When an S atom (bonded to H and C, and to Hf of the surface; donating an H bond to O) of intact adsorbed MeSH on bare monoclinic HfO2(-111) (coverage 0.76 per nm²) is calculated with r²SCAN+rVV10 (remark: at best metastable, as a reacted form is lower), the S–H bond length is 1.38 Å, the S–C bond length is 1.81 Å, the length of the S-Hf bond to the substrate is 2.76 Å, the donated H-bond length (H···O) is 1.87 Å and the height above the topmost non-hydrogen atom of the adsorbate-free surface is 1.5 Å.